Crystal	Symmetry	System	Functional	Remark	Result
Co8Fe	I4/mmm, #139	+1% strain applied along the [100] axis	GGA-PBEsol	-	density of states within about 0.2 eV of the Fermi level 1.054 states/eV per atom; spin polarisation near the Fermi level -69.53 %; largest spin moment on one atom 2.551 μB; energy relative to the unstrained cell 0.866 meV/atom; uniaxial stress, positive in tension 2.710 GPa
PS3Tl	Immm, #71	-	revPBE0	-	calculated band gap 3.60 eV
FePt4Rh	Amm2, #38	constrained to the FeRhNi4 lattice	DFT-LDA	-	density of states within about 0.2 eV of the Fermi level 1.121 states/eV per atom; spin polarisation near the Fermi level 22.79 %; largest spin moment on one atom 2.339 μB
C7H3F2N	P2_1/m, #11	-	HSE06+D3(BJ)	without LO-TO splitting	highest zone-center phonon frequency 3255 cm-1
CdI3Li	C2/m, #12	-	r2SCAN+D3(BJ)	-	volume 36.8 Å³/atom
AlGaNb2Zr2	P4/nmm, #129	-	MACE-MPA-0 (machine-learned potential)	-	volume 19.5 Å³/atom
InSi3Sr4	Pmm2, #25	-	MACE-MPA-0 (machine-learned potential)	-	bulk modulus 41 GPa
CrNi6Si	P4/mmm, #123	-	MACE-MPA-0 (machine-learned potential)	without LO-TO splitting	highest zone-center phonon frequency 270 cm-1
Al2Li2S3Se	P1, #1	P1 atomic arrangement with 58% mixed pairs	HSE06 hybrid DFT	-	volume 20.4 Å³/atom
MgZnMo2N4	P-3m1	-	HSE06 hybrid DFT	-	calculated band gap 1.39 eV
BrCuHgI	P3m1, #156	-	PET-OMat-S (machine-learned potential)	without LO-TO splitting	highest zone-center phonon frequency 187 cm-1
AsLiSeTe	Cm, #8	-	HSE03	-	calculated smallest direct gap 0.417 eV
Bi6O8S	R-3, #148	at 10 GPa	HSE06 hybrid DFT	-	calculated band gap 2.54 eV
CuSe6Y3	P-1, #2	-	r2SCAN meta-GGA	-	lattice constant a 4.279 Å; lattice constant b 6.970 Å; lattice constant c 8.762 Å; density 5.278 g/cm³; mean distance to the nearest neighbour 2.624 Å; shortest distance from Y to its first shell of neighbours 2.851 Å
Ga2NSb	P3m1, #156	at 5 GPa	r2SCAN meta-GGA	-	volume 17.6 Å³/atom
As6LaY5	C2/m, #12	under biaxial strain of -1% in the (010) plane	PET-MAD-S 1.6 (machine-learned potential)	-	energy relative to the unstrained cell 2.425 meV/atom; mean in-plane stress, positive in tension -1.576 GPa